Calculated properties

| Crystal | Space group | Case | Theory | Remark | Result |
|---|---|---|---|---|---|
| NiMgO3(100) surface | #62 | 10.2 Å thick film | r2SCAN-L | doubtful: the gap is so narrow that the bands may be crossed or inverted | computed Eg (direct) 0.067 eV |
| HgIn4Se3(110) surface | #31 | 12.0 Å thick film | DFT-LDA | doubtful: it includes the strain energy of another functional's geometry | γ_surf 0.46 J/m2 |
| FeBiO4 | I41md | - | r²SCAN | - | density of states within about 0.4 eV of the Fermi energy 0.160 states/eV per atom; spin polarization near the Fermi level 62.44 %; largest local magnetic moment (spin contribution) 4.049 Bohr magnetons |
| TiHfSe3Te | #6 | neutral Se vacancy (site 2 of 3), 24-atom host supercell, chemical potentials taken from the elemental phases | r²SCAN | doubtful: it includes the strain energy of another functional's geometry | defect formation enthalpy ΔHf 2.84 eV |
| PdK2S2(100) surface | #71 | 7.2 Å thick film | SCAN+rVV10 | - | E_vac − E_VBM 3.13 eV |
| HgZn4S4Se | Imm2 | - | GGA-PBEsol | - | B0 72 GPa |
| NbRhO4(010) surface | #13 | 17.1 Å thick film | DFT-LDA | - | E_vac − E_VBM 6.69 eV |
| CoPd2Ni5 | Immm | (001) surface, 22.5 Å film | GGA-PBEsol | - | work function φ 4.76 eV |
| TaSrBa2O6(010) surface | #12 | 12.1 Å thick film | HSE | - | density of states within about 0.2 eV of the Fermi energy 0.632 states/eV per atom |
| PuTe2 | #129 | neutral Te vacancy (8-fold site), 24-atom simulation cell | HSE | - | density of states within about 0.4 eV of the Fermi energy 0.169 states/eV per atom; spin polarization near the Fermi level 27.29 %; largest local magnetic moment (spin contribution) 4.893 Bohr magnetons |
| Nb2Ru | Fmmm | - | DFT-LDA | - | volume per atom 16.0 Å³/atom |
| Pb3Ca | #221 | neutral Ca vacancy, 32-atom host supercell, Ca-rich regime | GGA-PBEsol | - | defect formation enthalpy ΔHf 2.04 eV |
| beta-MoMgO4 | - | Hf-on-Mo substitution (site 1 of 2), substituted fraction x = 1/4 | GGA-PBEsol | - | unit-cell edge length a 10.39 Å; cell parameter along the b axis 9.210 Å; lattice parameter c 7.291 Å; avg. dopant–NN distance (4 neighbors) 1.963 Å; atomic volume change ΔΩ/Ω0 1.816 % |
| MgZrSb | - | (001) film, about 7 Å thick (on the ordered crystal's own axes), with Y for the outermost Mg | HSE | - | computed Eg 0.00 eV |
| Rh9IrTi2 | #123 | - | r2SCAN+SOC | - | density of states within about 0.4 eV of the Fermi energy 0.851 states/eV per atom |
| Cu2WO5 | C2/m | S substituting for O (4-fold site), 1 in 20 | GGA-PBEsol | - | density of states within about 0.4 eV of the Fermi energy 0.343 states/eV per atom; spin polarization near the Fermi level -4.83 %; net spin magnetization integrated over the cell 0.235 Bohr magnetons; largest local magnetic moment (spin contribution) 0.466 Bohr magnetons |
| Rh5V4 | - | thin (100)-oriented layer, ~8 Å slab cut parallel to the {110} planes of the cubic parent structure | MS-B86bl | - | density of states within about 0.2 eV of the Fermi energy 1.197 states/eV per atom |
| ReRb2Cl6 | #225 | neutral He interstitial, 36-atom host supercell, chemical potentials taken from the elemental phases | HSE | not the ground state; doubtful: it includes the strain energy of another functional's geometry | defect formation enthalpy ΔHf 0.27 eV |
| Ti3La4LiO12 | #2 | neutral La-on-Ti antisite defect (site 1 of 3), 40-atom simulation cell | r²SCAN | - | mean outward relaxation of the nearest neighbours around the defect 0.272 Å; max. displacement of host atoms 0.373 Å |
| Al3Cu2 | #164 | Ca-on-Cu substitution, substituted fraction x = 1/12 | r²SCAN | doubtful | substitutional energy 1.62 eV |
| SnVS4(110) surface | #74 | 9.8 Å thick film | TM | doubtful | total magnetic moment per atom 0.13 μ_B/atom |
| Zn3Hg2Se5 | #8 | As-on-Se substitution (site 2 of 5), substituted fraction x = 1/15 | HSE | - | computed maximum bandgap in the neighbourhood of the Fermi energy 1.056 eV; computed HOMO-LUMO energy gap ΔEHL 0.000 eV |
| Sn5SSe4 | C2/m | (100) surface, 12.1 Å film | GGA-PBEsol | doubtful: the cells may differ in a second way, such as a distortion that only some of them made, so their differences needn't come from the stated change | electron affinity (EA) 4.16 eV |
| thortveitite-type Y2Si2O7 | - | Ba-on-Y substitution, substituted fraction x = 1/6 | PET-OMat-S (machine-learned potential) | - | substitutional energy 3.87 eV |